Simulation summary

1. Pt₈Zn₂Ga intermetallic [C2/m, No. 12]: r2SCAN magnitude of C_Q(Ga) 19.8 MHz, Ga NQR frequency ν_NQR (highest line) 10.4 MHz
2. copper aluminum fluoride CuAlF₅ [Immm, No. 71]: r2SCAN ΔE to next VB (same spin) 0.68 eV